pair of neutral Mo and Sn atoms in vacuum, lowest-lying state found, central collision (b = 0), energy in the centre-of-mass frame | scalar-relativistic CCSD(T) (remark: not checked against measurements; less sure, as one determinant describes the pair poorly) | distance of closest approach (at 30 eV) 1.514 Å
gaseous P(tBu)Cl2, name: (tert-butyl)dichlorophosphine | ωB97M-V//ωB97X-D3(BJ) | P 3p share of the extra electron's orbital in the relaxed anion 67 % | Cl 3p share of the extra electron's orbital in the relaxed anion 25 % | root-mean-square radius of the extra electron's orbital in the relaxed anion 1.9 Å